DFT results

Q: What does DFT (PBE) give for ZrSi2O6 (space group C222, #21) (biaxially strained by +1.5% in the (010) plane)?
A: The maximum first-shell bond length around oxygen is 1.637 Å and the strain perpendicular to the (010) plane is -1.818 %.